Computed values

Formula, Space group, Functional, Remark, Hole mass (harmonic mean over directions) [m_e]
SiGe2S6, Fdd2, DFT (PBEsol), doubtful, 2.778
CaGaAlS4, Cmcm, r2SCAN+rVV10, doubtful, 1.341
Cs2LiOCl, "P4/mmm, #123", MS0, doubtful, 1.377
CaTa2O6 (calcium metatantalate), "P4/mmm, #123", SOGGA, doubtful, 1.440